Formula & System & Method & Remark & Quadrupole coupling C_Q of ⁶⁷Zn [MHz] \\
\hline
amorphous InGaZnO4 of low density (5.53 g/cm³) & Zn atom (bonded to 4 O; 2.80 Å from the defect) at an O vacancy holding two H (charge 0; as two H on metals; the missing O was bonded to 4 In; nearest metals In at 2.1 Å, In at 2.3 Å, In at 2.3 Å, In at 2.5 Å and Zn at 3.5 Å) & HSE06 on r2SCAN geometries & such values missed their lab check; a learned potential made the glass; the structure isn't a minimum in HSE06 & 11.9 \\